Q: What does r2SCAN+rVV10 give for an interfacial Ge dangling bond (Si₂Ge back-bonds) at SiO$_{2}$ on unstrained Si$_{0.5}$Ge$_{0.5}$(001) (0.5 Å into the Si0.5Ge0.5 from interface 2, total charge 0, reaction: Ge• + HCl → Ge-Cl + H) (remark: one path at one site in one model; a route with other bond changes is lower; the released atom ends up bonded, not free; not checked against measurements)?
A: The ΔE$_{TS}$ vs. DB⁰ + HCl(g) is 0.77 eV.